La2MnSnO6 in C2/m was studied in PET-OMat-S (machine-learned potential), where its lowest optical phonon at the zone centre (negative if imaginary) equals 38.27 cm⁻¹.
PbSnGe₂ in R3m was studied in SevenNet-l3i5 (machine-learned potential), where its lowest optical phonon at the zone centre (negative if imaginary) equals 32.17 cm⁻¹.
ordered NiSi₀.₇₅Ge₀.₂₅ in Pm was studied in PET-OMat-S (machine-learned potential), where its lowest optical phonon at the zone centre (negative if imaginary) equals 137.7 cm⁻¹.
Within r2SCAN, B20 OsSi is found to have a lowest optical phonon at the zone centre (negative if imaginary) of 124.9 cm⁻¹.
CoAg₂Cu in P2/m was studied in MACE-MPA-0 (machine-learned potential), where its lowest optical phonon at the zone centre (negative if imaginary) equals 51.00 cm⁻¹.
YScAlN3 in P3m1 (+2.4% uniaxial strain along [1-100], other dimensions held) was studied in LDA, where its lowest optical phonon at the zone centre (negative if imaginary) equals 142.3 cm⁻¹.
LuGaAl2O6 in R3 was studied in PBE, where its lowest optical phonon at the zone centre (negative if imaginary) equals 142.7 cm⁻¹, its mean electronic relative permittivity equals 3.857, its long-wavelength refractive index (mean over directions) equals 1.964 and its birefringence (extraordinary less ordinary index) equals -0.005.
HfN in P6₃/mmc (ε_[0001] = +3.6%, uniaxial) was studied in PBE, where its lowest optical phonon at the zone centre (negative if imaginary) equals 112.0 cm⁻¹.
Au2ClBr in P3m1 was studied in optB88-vdW, where its lowest optical phonon at the zone centre (negative if imaginary) equals -42.65 cm⁻¹.
ordered Cd₀.₅Hg₀.₅S in P3m1 (biaxial ε∥ = -1.2%, (10-10) plane) was studied in PET-OMAD-S (machine-learned potential), where its lowest optical phonon at the zone centre (negative if imaginary) equals 26.43 cm⁻¹.
Ba2GeVS6 in P-3m1 was studied in PET-OMat-S (machine-learned potential), where its lowest optical phonon at the zone centre (negative if imaginary) equals -93.24 cm⁻¹.
ordered Sr₀.₈₇₅Ca₀.₁₂₅ZrO₃ in Pm-3m was studied in MACE-MPA-0 (machine-learned potential), where its lowest optical phonon at the zone centre (negative if imaginary) equals -186.3 cm⁻¹.
Within SevenNet-l3i5 (machine-learned potential), TiSe in P6₃/mmc (biaxial ε∥ = -2.4%, (0001) plane) is found to have a lowest optical phonon at the zone centre (negative if imaginary) of 152.7 cm⁻¹.
AgCuAl₂ in P-6m2 was studied in EAM (force field) (remark: doubtful: it relaxed to a cell whose proportions differ from the given one's by over 8%), where its lowest optical phonon at the zone centre (negative if imaginary) equals 54.38 cm⁻¹.
Within r2SCAN+D3(BJ)-ATM, wurtzite GaAs is found to have a lowest optical phonon at the zone centre (negative if imaginary) of 60.09 cm⁻¹.
CoNi3Si8 in Pmmm was studied in GFN1-xTB (tight binding), where its lowest optical phonon at the zone centre (negative if imaginary) equals -79.92 cm⁻¹.
ordered Sr₀.₇₅Ca₀.₂₅Se in Cmmm (biaxial ε∥ = -2.4%, (001) plane) was studied in PET-OMAD-S+D3(BJ) (machine-learned potential), where its lowest optical phonon at the zone centre (negative if imaginary) equals 59.55 cm⁻¹.
Within MACE-MPA-0 (machine-learned potential), NbNiAl2 in I-4m2 (+3% biaxial strain in the (001) plane) is found to have a lowest optical phonon at the zone centre (negative if imaginary) of 124.3 cm⁻¹.
Within SevenNet-0+D3(BJ) (machine-learned potential), ordered Rb₀.₅K₀.₅BiO₂ in C2 is found to have a lowest optical phonon at the zone centre (negative if imaginary) of 60.11 cm⁻¹.
LaCuTa₂O₇ in I-4m2 was studied in SevenNet-l3i5 (machine-learned potential), where its lowest optical phonon at the zone centre (negative if imaginary) equals 43.01 cm⁻¹.
ordered Hg₀.₂₅Zn₀.₇₅S₀.₅Se₀.₅ in Pmm2 was studied in PBEsol+D3(BJ), where its lowest optical phonon at the zone centre (negative if imaginary) equals 19.14 cm⁻¹.
Within PBE, Sr4PdO6 in R-3c (on the lattice of Ca4PdO6) is found to have a lowest optical phonon at the zone centre (negative if imaginary) of 84.00 cm⁻¹, a mean electronic relative permittivity of 5.114 and a long-wavelength refractive index (mean over directions) of 2.261.
InGe₂TaO₆ in Fm-3m was studied in MACE-MPA-0 (machine-learned potential), where its lowest optical phonon at the zone centre (negative if imaginary) equals -248.3 cm⁻¹.
InBN₂ in P3m1 was studied in vdW-DF-C09, where its lowest optical phonon at the zone centre (negative if imaginary) equals 181.7 cm⁻¹.